Calculated properties

According to RPBE, an O vacancy near the SiO<sub>2</sub> interface on the polar faces of 4H-SiC (model 4) (3.3 Å into the amorphous SiO2 from interface 1, the Si face, (0001), of 4H-SiC against SiO2, total charge 0, reaction: Si-Si + a free H atom → Si• + H-Si, or a bridge of H) (remark: one path at one site in one model; may include a change elsewhere in the stack; not checked against measurements) has an energy of the initial state relative to the neutral site alone and a free H atom of 0.14 eV and an energy of the final state relative to the neutral site alone and a free H atom of -1.56 eV.